[r²SCAN] stishovite (silica), -3% axial strain in the [100] direction: energy relative to the unstrained cell = 8.229 meV/atom, uniaxial stress, positive in tension = -10.96 GPa
[GGA-PBEsol] Mg₃TaN₃ (Cmcm, No. 63), biaxially strained by -1% in the (100) plane: energy relative to the unstrained cell = 0.994 meV/atom, mean in-plane stress, positive in tension = -1.228 GPa
[GGA-PBEsol] SnSi₅C₆ (P3m1, No. 156), ε_biax = -2.4% in the (0001) plane, all other strains zero: energy relative to the unstrained cell = 23.01 meV/atom, mean in-plane stress, positive in tension = -14.31 GPa
[r²SCAN] TiIrZnAl (F4̄3m, No. 216), -3% [111] uniaxial strain, lateral dimensions fixed: energy relative to the unstrained cell = 15.94 meV/atom, uniaxial stress, positive in tension = -12.10 GPa
[r²SCAN] ordered Mg₀.₂Zn₀.₈Se₀.₆Te₀.₄ (Cm, No. 8), biaxially strained by -1% in the (001) plane: energy relative to the unstrained cell = 1.347 meV/atom, mean in-plane stress, positive in tension = -0.846 GPa
[GGA-PBEsol] TiO2(B) (C2/m), +1% uniaxial strain along [001]: energy relative to the unstrained cell = 0.744 meV/atom, uniaxial stress, positive in tension = 2.011 GPa
[r²SCAN] ZnCd₂C₃N₆ (C2/m, No. 12), biaxially strained by +1% in the (010) plane: energy relative to the unstrained cell = 1.729 meV/atom, mean in-plane stress, positive in tension = 2.238 GPa
[PET-OMat-S (machine-learned potential)] ordered Sc₀.₅In₀.₅N (P3m1, No. 156), -1.5% axial strain in the [11̄00] direction: energy relative to the unstrained cell = 1.527 meV/atom, uniaxial stress, positive in tension = -2.135 GPa
[r²SCAN] MgCd₂SeSTe (Cm, No. 8), biaxially strained by +3% in the (001) plane: energy relative to the unstrained cell = 8.823 meV/atom, mean in-plane stress, positive in tension = 1.623 GPa
[r²SCAN] NaAg₂ScCl₆ (R3̄, No. 148), +1% axial strain in the [11̄00] direction: energy relative to the unstrained cell = 0.201 meV/atom, uniaxial stress, positive in tension = 0.279 GPa
[r²SCAN+D3(BJ)] ZrTi₂Se₆ (R3̄, No. 148), ε_biax = +4.5% in the (0001) plane, all other strains zero: energy relative to the unstrained cell = 38.80 meV/atom, mean in-plane stress, positive in tension = 5.539 GPa
[GGA-PBEsol] TaRu₃Ge₂ (P4/mmm, No. 123), +0.8% axial strain in the [001] direction (remark: doubtful): energy relative to the unstrained cell = 0.641 meV/atom
[GGA-PBEsol] CdZn₂In₂O₆ (R3m, No. 160), biaxially strained by +1.5% in the (112̄0) plane: energy relative to the unstrained cell = 3.191 meV/atom, mean in-plane stress, positive in tension = 2.562 GPa
[GGA-PBEsol] ordered Zn₀.₅Hg₀.₅S (Pmn2₁, No. 31), biaxially strained by +0.75% in the (001) plane: energy relative to the unstrained cell = 0.793 meV/atom, mean in-plane stress, positive in tension = 0.753 GPa
[MACE-MPA-0 (machine-learned potential)] Ta₂Se₃ (P2₁/m, No. 11), ε_biax = +2.4% in the (100) plane, all other strains zero: energy relative to the unstrained cell = 13.41 meV/atom, mean in-plane stress, positive in tension = 4.166 GPa
[PET-MAD-S 1.6 (machine-learned potential)] MgZn₂O₃ (I4/mmm, No. 139), biaxially strained by +0.8% in the (001) plane: energy relative to the unstrained cell = 1.012 meV/atom, mean in-plane stress, positive in tension = 2.071 GPa
[PET-OMat-S (machine-learned potential)] β-tin, -3.6% [100] uniaxial strain, lateral dimensions fixed: energy relative to the unstrained cell = 6.654 meV/atom, uniaxial stress, positive in tension = -2.078 GPa
[PET-OMat-S (machine-learned potential)] ordered Cd₀.₅Hg₀.₅S (P3m1, No. 156), ε_biax = +2.4% in the (0001) plane, all other strains zero: energy relative to the unstrained cell = 10.75 meV/atom, mean in-plane stress, positive in tension = 2.554 GPa
[PET-OMAD-S (machine-learned potential)] Ca₂Sn₃O₈ (C2/m, No. 12), +2% axial strain in the [010] direction: energy relative to the unstrained cell = 2.730 meV/atom, uniaxial stress, positive in tension = 3.061 GPa
[GFN1-xTB (tight binding)] γ-silicon nitride (Fd3̄m, No. 227), +1.8% shear deformation between [001] and [110]: energy relative to the unstrained cell = 1.877 meV/atom, shear stress = 3.703 GPa
[PET-MAD-S 1.6 (machine-learned potential)] Si₄C₃Ge (Pmm2, No. 25), biaxially strained by +1% in the (001) plane: energy relative to the unstrained cell = 2.319 meV/atom, mean in-plane stress, positive in tension = 2.971 GPa
[mBEEF] Hf₃SnO₈ (I4̄2m, No. 121), biaxially strained by +1.2% in the (001) plane: energy relative to the unstrained cell = 4.850 meV/atom, mean in-plane stress, positive in tension = 6.413 GPa
[HSE] SiGe₄C (P3m1, No. 156), +2.25% [11̄00] uniaxial strain, lateral dimensions fixed: energy relative to the unstrained cell = 4.799 meV/atom, uniaxial stress, positive in tension = 3.569 GPa
[r²SCAN] Sn₂Ge₇Si₃ (P3m1, No. 156), +4.5% shear deformation between [11̄00] and [112̄0]: energy relative to the unstrained cell = 7.288 meV/atom, shear stress = 2.220 GPa
[GFN1-xTB (tight binding)] ordered PbSe₀.₈Te₀.₂ (R3̄m, No. 166), biaxially strained by +1% in the (0001) plane: energy relative to the unstrained cell = 1.499 meV/atom, mean in-plane stress, positive in tension = 0.879 GPa
[Stillinger-Weber (force field)] Cd₅ZnSeS₃Te₂ (Cm, No. 8), biaxially strained by -3% in the (010) plane: energy relative to the unstrained cell = 17.34 meV/atom, mean in-plane stress, positive in tension = -3.472 GPa
[optPBE-vdW] ordered Mg₀.₈Zn₀.₂S₀.₆Se₀.₄ (R3m, No. 160), ε_biax = +1% in the (0001) plane, all other strains zero: energy relative to the unstrained cell = 1.734 meV/atom, mean in-plane stress, positive in tension = 1.228 GPa
[LDA] ordered W₀.₂₅Mo₀.₇₅S₂ (P6̄m2, No. 187), +3.38% shear deformation between [11̄00] and [0001]: energy relative to the unstrained cell = 1.417 meV/atom, shear stress = 0.753 GPa
[r²SCAN] ordered Mg₀.₂₅Cd₀.₇₅S₀.₅Se₀.₅ (R3m, No. 160), biaxially strained by +1% in the (0001) plane: energy relative to the unstrained cell = 1.758 meV/atom, mean in-plane stress, positive in tension = 1.319 GPa
[PET-OMat-S (machine-learned potential)] Ti₂In (Cmcm, No. 63), biaxially strained by -2.25% in the (001) plane: energy relative to the unstrained cell = 12.55 meV/atom, mean in-plane stress, positive in tension = -5.115 GPa
[rigid-ion Morse (force field)] zinc aluminate spinel (Fd3̄m, No. 227), -0.75% axial strain in the [111] direction: energy relative to the unstrained cell = 0.529 meV/atom, uniaxial stress, positive in tension = -2.409 GPa
[MACE-MPA-0 (machine-learned potential)] SnGe7Si4 (P1), -0.8% biaxial strain in the (001) plane: energy relative to the unstrained cell = 1.436 meV/atom, mean in-plane stress, positive in tension = -1.249 GPa